HSE06 hybrid DFT predicts that interstitial-type H defect near the boundary of non-crystalline HfO2 on non-crystalline Al2O3 (1.4 Å into the amorphous Al2O3 from interface 2, bonded to 1 O at charge +1, bonded to 2 Hf at charge -1) (remark: one site in one model; a metastable level; the H stays a proton, with its electrons on the stack's own atoms; this method missed its lab check; includes rebonding) has an unrelaxed trap level (0 → +1, initial-state geometry) above the valence band top of amorphous HfO2 of 3.15 eV, a relaxation energy after the vertical transition from charge 0 to +1 of 1.44 eV and an offset ΔQ of the potential energy minima in the configuration coordinate diagram, +1/0 of 11.7 amu^½ Å.

HSE06 hybrid DFT gives interstitial-type H defect near the boundary of non-crystalline HfO2 on non-crystalline SiO2 (3.8 Å into the amorphous HfO2 from interface 1, bonded to 1 O at charge +1, bonded to 3 Hf at charge -1) (remark: one site in one model; one charge is only metastable; this method missed its lab check; includes rebonding) an unrelaxed trap level (0 → +1, initial-state geometry) above the valence band top of amorphous HfO2 of -0.03 eV, a relaxation energy after the vertical transition from charge 0 to +1 of 6.07 eV and an offset ΔQ of the potential energy minima in the configuration coordinate diagram, +1/0 of 4.7 amu^½ Å.